DFT results

With PBEsol ΔSCF on r²SCAN+rVV10 geometries, we obtain for a C atom (bonded to 2 H and 2 C; one of 2 alike) of intact adsorbed 3-hexyne on (0001) surface of ruthenium with every fcc hollow occupied by one hydrogen atom (coverage 0.99 × 10¹⁴ cm⁻²) (remark: not checked against measurements; at best metastable, as a reacted form is lower; a bond of the surface opens) a core-level C 1s binding-energy shift (relative to C bonded to 2 H and 2 C in gaseous hexyne, after adding the adsorbate-free surface's work function) of -1.74 eV.
With LAK on r²SCAN geometries, we obtain for an O atom (bonded to 1 In, 1 Ga and 1 Zn at 1.86 to 2.13 Å) in a-InGaZnO (In:Ga:Zn = 5:1:3) (undefected host, quenched structure no. 4) (remark: such values missed their lab check; a learned potential made the glass) a C_Q(¹⁷O) of 4.37 MHz.
Calculations on a surface Si atom (bonded to 3 O, and to F of the adsorbate; 1.2 Å below the adsorbate-free surface's top heavy atom) beside reacted BF3 (split into BF2 (on O) and F (on Si)) on non-crystalline SiO₂ carrying 4.1 OH per nm² of surface (coverage 0.69 × 10¹⁴ cm⁻²) with r²SCAN ΔSCF on r²SCAN+rVV10 geometries (remark: its lab check passed, but had no case like this; one small patch, and a learned potential made the glass; the surface is metastable, as it has a lower form; other products may be lower) yield a Si 2p3/2 core-electron binding energy (CEBE) from the adsorbate-free substrate's vacuum level on a scale anchored to one measured line of 109.65 eV, a Si 2p3/2 CLS relative to the substrate component of 0.79 eV, a Si 2p3/2 initial-state shift vs. the substrate line of 0.38 eV and a Si 2p3/2 final-state shift vs. the substrate line of 0.41 eV.
Calculations on the reaction NH3(g) → NH2* + H* (dissociative adsorption; NH2 goes to the Si atom and H to the C atom) at an atom of a step's edge and a top atom bonded to it (bare Si and bare C) on otherwise hydrogen-covered (000-1) face of 4H-SiC with bilayer steps (periodic surface cell, 2.62 nm²) with RPBE//r²SCAN+rVV10 (remark: not checked against measurements) yield an adsorption energy prior to reaction, negative for binding of -0.72 eV and an E(product) − E(separated reactants) of -2.53 eV.